DFT results

Formula	Space group	Theory	Remark	ΔEf [eV/atom]
La2YScO6	R3	WC	-	-3.58
CaPd2Ga3	P6/mmm	HSE06	doubtful: it includes the strain energy of another functional's geometry	-0.75
Li4Se3S	P3m1	rev-vdW-DF2	-	-0.95
TiRu5	Cmmm	HSE06	-	-0.15
RuZnGaAl	F-43m	LDA	-	-0.17
W2TaVC4	R-3m	LDA	doubtful: it includes the strain energy of another functional's geometry	-0.19
Mn3Pd2	P4/mmm	PBEsol	not the ground state; doubtful	0.00
Li2SrSnSe4	I-42m	r2SCAN-L	-	-1.27
ZrRhCuSi2	I-4m2	BEEF-vdW	-	-0.71
Rb2NaMgF6	Fm-3m	vdW-DF-cx	-	-2.96
CsLiCdS2	I-4m2	LDA	doubtful: it includes the strain energy of another functional's geometry	-1.17
CaCdCu4O6	Pmm2	r2SCAN	-	-1.19
ordered Ti0.5Hf0.5N	R-3m	HSE06	-	-1.77
ordered Zn0.5Cd0.5Se0.25Te0.75	Amm2	MACE-MPA-0+D3(BJ) (machine-learned potential)	-	-0.41
Ti2NbIn	P4/mmm	RPA@r2SCAN	-	-0.16
Ba2SnOS3	Immm	r2SCAN+D3(BJ)	-	-1.94
Sn2ZnN	C2/m	r2SCAN	-	0.45
MgTlO6Cl	P312	r2SCAN	-	-0.39
ordered Na2AgBr2.5Cl0.5	Cmmm	PET-OMat-S+D3(BJ) (machine-learned potential)	-	-1.40
La3Zr2N4	P-3m1	PBEsol	-	-1.47
Cu5InSb	P4/mmm	r2SCAN+rVV10	-	0.10
PdCoSi2	P2_1	MACE-MPA-0 (machine-learned potential)	-	-0.45
ordered InP0.25As0.5Sb0.25	I-4	PBEsol	-	-0.15
Ti3TaSe6Te2	P2/m	rVV10	-	-0.88